Calculated properties

lithium tetrabromopalladate(II) (space group C2/m, monoclinic), (021) surface by r2SCAN+rVV10 (remark: perhaps lowered by a distortion) → surface energy γ 0.3 J/m^2
Cs$_2$Zn$_3$SnP$_4$ (space group Ibam, orthorhombic), (123) surface by DFT (r2SCAN) → surface energy γ 0.3 J/m^2
TaNiGe (space group Pnma), (210) surface, no spin by DFT (r2SCAN) → surface energy γ 2.0 J/m^2
YRuO$_4$ (space group Pc, monoclinic), (011) surface by DFT (r2SCAN) (remark: may be polar) → surface energy γ 1.3 J/m^2
ErPt (space group Pnma), (001) surface by DFT (r2SCAN) → surface energy γ 1.4 J/m^2
Ni$_3$RhGe$_8$ (space group Pm-3m, cubic), (110) surface, spin polarization neglected by RPBE → surface energy γ 0.7 J/m^2
Nb$_4$MoSn$_2$Si (space group I4/mcm, tetragonal), (211) surface by DFT (r2SCAN) → surface energy γ 1.9 J/m^2
Na$_2$Ba$_2$Mg$_{15}$ (space group R-3m, rhombohedral), (10-14) surface by r2SCAN+rVV10 → surface energy γ 0.8 J/m^2
LaCuSi (space group P6$_3$/mmc, hexagonal), (11-24) surface by DFT (PBEsol) → surface energy γ 1.2 J/m^2
Ta$_{11}$PdSi$_{24}$ (space group C2, monoclinic), (13-1) surface by DFT (r2SCAN) → surface energy γ 2.1 J/m^2
NdNi2Ge2 (space group I4/mmm), (105) facet, no spin by DFT (r2SCAN) → surface energy γ 1.3 J/m^2
Ni$_2$PdP (space group Cmcm, orthorhombic), (010) surface, spin polarization neglected by DFT (r2SCAN) → surface energy γ 1.7 J/m^2
CaAg2Al3 (space group P6/mmm), (11-21) surface by DFT (r2SCAN) → surface energy γ 1.1 J/m^2
SrAg$_2$Sn$_2$ (space group I4/mmm, tetragonal), (103) surface by r2SCAN+rVV10 → surface energy γ 0.8 J/m^2
TaV$_5$C$_4$ (space group C2/m, monoclinic), (11-1) surface by DFT (r2SCAN) → surface energy γ 2.6 J/m^2
MnV$_2$O$_4$ (space group I4$_1$/amd, tetragonal), (211) surface by DFT (r2SCAN) (remark: may be polar) → surface energy γ 1.5 J/m^2